First-principles data

BaRh2Sb2 [No. 139]
functional: HISS
cell volume per atom: 24.4 Å³/atom

Zr6CuSn [No. 200]
functional: r²SCAN+D3(BJ)+SOC
ΔH_f: -0.22 eV per atom